{"formula": "SrCaBiTaO6", "sg": "#146", "case": "(01-12)-oriented surface", "xc": "r2SCAN meta-GGA", "remark": "perhaps lowered by a distortion", "γ_surf [J/m²]": 1.07}
{"formula": "H2TeO4", "sg": "P21/c", "case": "(100) surface", "xc": "r2SCAN+D4", "γ_surf [J/m²]": 0.22}
{"formula": "PdRuSbTe3", "sg": "#4", "case": "(100)-oriented surface", "xc": "r2SCAN+rVV10", "γ_surf [J/m²]": 0.88}
{"formula": "ScFe2Si2", "sg": "#139", "case": "(103)-oriented surface", "xc": "r2SCAN meta-GGA", "γ_surf [J/m²]": 1.71}